At the HSE06 level, an O vacancy near the o-Hf<sub>0.5</sub>Zr<sub>0.5</sub>O<sub>2</sub>(100)/a-SiO<sub>2</sub> interface (distance from interface 1 into the amorphous SiO<sub>2</sub>: 5.7 Å) (remark: one site in one model; includes a wider rearrangement of the stack; this method missed its lab check) shows a (+2/0) charge transition level above the VBM of orthorhombic Hf<sub>0.5</sub>Zr<sub>0.5</sub>O<sub>2</sub> of 3.19 eV.